Calculated properties

r²SCAN gives indium on the zinc site in zincblende ZnSe (space group #216) (net charge +1 e) (remark: such values missed their lab check, which had only other elements) an average change in selenium 3d binding energy from its perfect-crystal value for 4 atoms 2.6 Å from the defect center (initial-state approximation) of 0.69 eV and an average change in zinc 2p binding energy from its perfect-crystal value for 12 atoms 4.1 Å from the defect center (initial-state approximation) of 0.39 eV.